{"compound": "KLaHf2O6", "space_group": "No. 123", "system": "keeping the KLaTi2O6 lattice", "method": "revTPSS", "calculated VBM–CBM gap [eV]": 3.68}
{"compound": "Ba5SrLa2In8", "space_group": "No. 139", "system": "+2% equibiaxial strain in (100)", "method": "HSE06", "calculated VBM–CBM gap [eV]": 0.00}
{"compound": "Sn2Pb2SeTe3", "space_group": "Cmmm", "system": "at 1 GPa", "method": "r2SCAN", "calculated VBM–CBM gap [eV]": 0.00}
{"compound": "SnGe5Pb2", "space_group": "No. 25", "system": "-2.25% uniaxial strain parallel to [001]", "method": "PBEsol", "calculated VBM–CBM gap [eV]": 0.00}
{"compound": "SiSSe", "space_group": "No. 25", "method": "TASK", "calculated VBM–CBM gap [eV]": 1.57}
{"compound": "post-perovskite Al2O3", "system": "at 6 gigapascals", "lab value": "Al2O3 (phase not stated) at ambient pressure: band gap = 8.7 eV", "method": "r2SCAN", "calculated VBM–CBM gap [eV]": 5.89}
{"compound": "V2Pt3", "space_group": "No. 63", "system": "keeping the V2Ni3 lattice", "method": "HSE03", "calculated VBM–CBM gap [eV]": 0.00}
{"compound": "TaAs", "space_group": "No. 62", "method": "HSE12", "calculated VBM–CBM gap [eV]": 0.00}
{"compound": "ZrSn3Se8", "space_group": "No. 164", "system": "shear strain of +3.38% between the [11-20] and [0001] directions", "method": "PBEsol0", "calculated VBM–CBM gap [eV]": 1.51}
{"compound": "AgF", "system": "two-dimensional (2D) nanosheet, in-plane strain: -1%, biaxial", "method": "HSE06", "calculated VBM–CBM gap [eV]": 1.56}
{"compound": "AgZnNbO4", "space_group": "No. 82", "system": "+1.5% biaxial (001) strain at constant perpendicular cell length", "method": "LDA", "calculated VBM–CBM gap [eV]": 2.00}
{"compound": "LaYRe2CSi2", "space_group": "No. 8", "system": "keeping the LaYFe2CSi2 lattice", "method": "PBEsol", "calculated VBM–CBM gap [eV]": 0.00}
{"compound": "Zr3Ta4C7", "space_group": "R3m", "system": "-1.5% biaxial strain in the (0001) plane", "method": "PBEsol", "calculated VBM–CBM gap [eV]": 0.00}
{"compound": "Fe2CoMn3", "space_group": "No. 10", "system": "-1.5% biaxial (010) strain at constant perpendicular cell length", "method": "PBEsol", "calculated VBM–CBM gap [eV]": 0.00}
{"compound": "MnH2", "space_group": "I4/mmm", "system": "at 15 GPa", "method": "rVV10", "remark": "not the ground state", "calculated VBM–CBM gap [eV]": 0.00}
{"compound": "Mg7Sn", "space_group": "No. 225", "system": "+2% equibiaxial strain in (001)", "method": "HSEsol", "calculated VBM–CBM gap [eV]": 0.00}
{"compound": "Au4Ag2In3", "space_group": "No. 12", "method": "HSEsol+SOC", "calculated VBM–CBM gap [eV]": 0.00}
{"compound": "NbMnRuGa", "space_group": "No. 216", "method": "r2SCAN+rVV10", "calculated VBM–CBM gap [eV]": 0.00}
{"compound": "CsFeF6", "space_group": "R-3", "method": "PBEsol", "remark": "doubtful", "calculated VBM–CBM gap [eV]": 1.58}
{"compound": "SiGe", "space_group": "P4322", "lab value": "Si0.5Ge0.5 (alloy, amorphous): optical gap = 1.45 eV (film, hydrogenated a-Si,Ge:H, about 50 at.% Ge, glow discharge, Tauc plot)", "method": "GFN1-xTB (tight binding)", "calculated VBM–CBM gap [eV]": 0.19}
{"compound": "HgCd3Se2Te2", "space_group": "No. 160", "method": "LDA", "calculated VBM–CBM gap [eV]": 0.00}
{"compound": "La2BiTe", "space_group": "Pmmm", "method": "HSE06", "calculated VBM–CBM gap [eV]": 0.00}
{"compound": "Pd2CoSn", "space_group": "F-43m", "method": "r2SCAN", "calculated VBM–CBM gap [eV]": 0.00}
{"compound": "GaBAs2", "space_group": "No. 115", "method": "GW (G₀W₀@HSE06)", "calculated VBM–CBM gap [eV]": 1.41}
{"compound": "Ti2TaC", "space_group": "No. 194", "method": "MGGAC", "calculated VBM–CBM gap [eV]": 0.00}
{"compound": "orthorhombic ZnSiN2", "method": "WC", "calculated VBM–CBM gap [eV]": 3.59}
{"compound": "HgGeTe", "space_group": "No. 12", "system": "at 1 gigapascals", "method": "HSE06", "calculated VBM–CBM gap [eV]": 0.00}
{"compound": "Zr3Ru3Si2Ge", "space_group": "No. 189", "system": "P-62m-ordered, unlike-pair fraction 50%", "method": "r2SCAN", "calculated VBM–CBM gap [eV]": 0.00}
{"compound": "Ca6W2N6O", "space_group": "R-3", "system": "at 9 GPa", "method": "mTASK", "calculated VBM–CBM gap [eV]": 2.32}
{"compound": "Ba2AsH", "space_group": "P4/nmm", "method": "r2SCAN", "calculated VBM–CBM gap [eV]": 1.01}
{"compound": "Pt4S", "space_group": "No. 114", "system": "at 10 gigapascals", "method": "HSEsol", "calculated VBM–CBM gap [eV]": 0.00}
{"compound": "Zn2GeO4", "space_group": "No. 148", "system": "-2% uniaxial strain parallel to [0001]", "lab value": "unstrained Zn2GeO4 (R-3): band gap = 4.68 eV", "method": "r2SCAN-L", "calculated VBM–CBM gap [eV]": 2.32}